Simulation summary

[hybrid DFT (HSE06)] Zr3NbS8 (R-3m), sheet, 2 layers: calculated band gap E_g = 0.00 eV